[HSEsol] triclinic InSbSe₄ (space group P1̄): computed Eg = 0.00 eV
[r2SCAN] monoclinic Sc₂Sb₂Se₃Te₃ (space group Pm), 4 GPa: unit cell dimension a = 6.892 Å, unit-cell edge length b = 3.977 Å, length of lattice vector c = 9.894 Å, density = 6.019 g cm⁻³, average distance from each atom to its closest neighbor = 2.731 Å